DFT results

- ScIrRh2 (space group P4/mmm): DFT (LDA) energy of formation -0.62 eV per atom
- BaMn2PSb (space group I4mm), magnetic ordering: ferromagnetic: DFT (LDA) (remark: doubtful: it includes the strain energy of another functional's geometry) energy of formation -0.50 eV per atom
- SrNiGa6 (space group P4/mmm): WC (remark: doubtful: it includes the strain energy of another functional's geometry) energy of formation -0.41 eV per atom
- IrCoSi (space group P4/nmm): vdW-DF-C09 (remark: doubtful: it includes the strain energy of another functional's geometry) energy of formation -0.41 eV per atom